[hybrid DFT (HSE06)] MnCoFe4Pt2Pd2Ni2 [Pm] (remark: doubtful: it includes the strain energy of another functional's geometry): mixing enthalpy with respect to Pm MnCoFe6Pd2Ni2 and Pm MnCoPt6Pd2Ni2 = -78.97 meV per atom
[OFR2] MnCoFe2Pt4Pd2Ni2 [Pm] (remark: doubtful: it includes the strain energy of another functional's geometry): mixing enthalpy with respect to Pm MnCoFe6Pd2Ni2 and Pm MnCoPt6Pd2Ni2 = -27.95 meV per atom